Simulation summary

PBEsol on r2SCAN geometries gives Au substituted at the Ti position in non-crystalline Ti₄₂Si₈N₅₀ (avg. over sites) (remark: not checked against measurements; a learned potential made the glass; some hops don't start from their lowest state; only 1 site gave a value; sites were chosen for an easy hop of the host's atom) an Eb(solute–V_Ti), neighbouring pair, positive for attraction of -0.73 eV.

G0W0@ωB97X-D3(BJ)//ωB97X-D3(BJ) predicts that gaseous SiOCl2 (name: dichlorooxosilicon) has an ionisation energy of occupied level 1, counted from the highest, degenerate levels grouped of 11.5 eV, an ionisation energy of occupied level 2, counted from the highest, degenerate levels grouped of 11.9 eV, an ionisation energy of occupied level 3, counted from the highest, degenerate levels grouped of 13.1 eV, an ionisation energy of occupied level 4, counted from the highest, degenerate levels grouped of 13.1 eV, an ionisation energy of occupied level 5, counted from the highest, degenerate levels grouped of 13.5 eV and an ionisation energy of occupied level 6, counted from the highest, degenerate levels grouped of 14.4 eV.

HISS predicts that the nitrogen-on-oxygen substitutional defect in amorphous indium-gallium-zinc oxide (In:Ga:Zn molar ratio of 1:4:1) (in place of an O atom that had three Ga neighbors at 1.85, 1.91 and 2.01 Å, Fermi level at the bottom of the conduction band, with 1/2 N₂ and 1/2 O₂ as references) (remark: a learned potential made the glass; not checked against measurements, and a related check on crystals missed; one site in one model; includes a lasting rearrangement of the glass) has a formation energy in charge state -1 of 2.89 eV.

r2SCAN ΔSCF on r2SCAN+rVV10 geometries predicts that a surface O atom (bonded to 3 Hf; 3.2 Å below the adsorbate-free surface's top heavy atom; one of 2 alike) beside intact adsorbed Sn(NMe2)4 on fluorinated monoclinic HfO2(-111), with 18.3 F per nm² (coverage 0.76 per nm²) (remark: its lab check passed, but had no case like this; the surface is metastable, as it has a lower form; a bond of the surface opens) has a binding energy Eb of the oxygen 1s level with respect to the vacuum level of the surface without adsorbates (calibrated to one measured line) of 537.55 eV, an O 1s core-level shift with respect to the substrate line of -0.28 eV, an initial-state term of ΔEB(O 1s) relative to the substrate line of -0.28 eV and a final-state component of the O 1s CLS (referenced to the substrate line) of 0.00 eV.

rev-vdW-DF2 predicts that SiH₄* dissociation into SiH₃* and H* on Si-terminated Mo₃Si(110) with 17.7 preadsorbed F atoms per nm² (A = 1.35 nm²) (remark: the barrier may be too high, as the path starts above the reactants' lowest state; the surface itself rearranges; the layer rearranges into a higher form than its reference, and a lower one may exist) has a d(Si–H) at the transition state for the bond being cleaved of 2.57 angstrom, a TS imaginary mode frequency with a frozen slab (absolute value) of 422 1/cm, a net adsorbate charge at the transition state from Bader analysis of -0.13 e and a ZPE correction to the forward barrier of 0.03 eV.

HSE06 predicts that an Al atom (bonded to 4 O at 1.75 to 1.84 Å; 2.2 Å from the defect's centre; 4.1 Å into the amorphous Al2O3 from the interface at the Ga face (0001) of Al0.25Ga0.75N) at an O vacancy (charge +2; 3.6 Å into the amorphous Al2O3 from the interface at the Ga face (0001) of Al0.25Ga0.75N) in a stack of (0001) Al₀.₂₅Ga₀.₇₅N capped with Al₂O₃ (remark: one small model of the interface; the glass has partly ordered; includes a wider rearrangement of the stack) has an IAO atomic charge of aluminum in the electronic ground state of 1.38 e.

ωB97X-D3(BJ) predicts that the gas-phase protolysis SiH2I2 + (CH3)2NNH2 → SiH2INHN(CH3)2 + HI has a length of the reacting Si–I bond in the first reactant of 2.41 angstrom, a Mayer bond order of the reacting Si-I bond in the first reactant of 1.18, a Hirshfeld partial charge on the Si atom of the first reactant of 0.24 e, a H–N interatomic distance for the bond undergoing reaction in the second reactant of 1.01 angstrom and a Mayer bond order (MBO) of the reactive H–N bond in the second reactant of 0.99.

detailed balance with unit sticking on r2SCAN+rVV10//rev-vdW-DF2 predicts that Al(N(CH3)2)2I adsorbed on Al/Cu-terminated θ-CuAl2(101) (remark: the same calculation in rev-vdW-DF2 missed its lab check on binding energies) has a log10 k_des(200 °C) in s⁻¹ of -9.2, a log10 k_des(300 °C) in s⁻¹ of -4.1 and a log10 k_des(400 °C) in s⁻¹ of -0.6.

r2SCAN ΔSCF on r2SCAN+rVV10 geometries predicts that a surface Ga atom (bonded to 3 O, and to Cl of the adsorbate; level with the adsorbate-free surface's top heavy atom) beside reacted BCl3 (split into BCl2 (on Ga and O) and Cl (on Ga)) on bare β-Ga2O3(010) (coverage 0.73 per nm²) (remark: its lab check passed, but had no case like this; the surface is metastable, as it has a lower form; other products may be lower) has a Ga 2p3/2 core-level shift with respect to the substrate line of 1.07 eV, an initial-state term of ΔEB(Ga 2p3/2) relative to the substrate line of 1.12 eV and a final-state component of the Ga 2p3/2 CLS (referenced to the substrate line) of -0.05 eV.

TASK on r2SCAN+rVV10 geometries gives a zero-bias junction of w-Al₀.₇₅Y₀.₂₅N(0001) with Hf-terminated HfN(111) on both sides (8 cation layers, ordered alloy whose minority cations form zigzag chains, rocksalt HfN pseudomorphic to the film, single ferroelectric domain, abrupt junctions) (remark: not checked against measurements) an out-of-plane electric field in the film (negative when opposite to the polarization) of 2.9 MV/cm.

RPBE//r2SCAN+rVV10 gives the reaction GeH4(g) + H* → GeH3* + H2(g) (exchange with a surface group; the molecule's H atom bonds to the surface group's H atom, and the rest of the molecule stays on the surface) at a surface N adatom on H-passivated AlN(0001) (2×2) surface with N adatoms (surface supercell of 1.00 nm²) (remark: not checked against measurements; the product isn't quite the equation's) an Ea,rev (from adsorbed products) of 0.51 eV.

r²SCAN predicts that an additional He atom in a-Ti₃₅Al₁₅N₅₀ (in one cell, at the most stable site, with nearby atoms Al 2.43, Al 2.53, N 2.63, Ti 2.70, N 2.72, Al 2.73, N 2.75, Ti 3.40 Å away, without zero-point energy) (remark: not checked against measurements; the glass itself settled at a site, which makes this unsure; a most stable site has a host atom moved to another place, and a lower one may have been missed; a learned potential made the glass) has an E_sol at the most favorable site per atom, from gaseous He of 0.42 eV.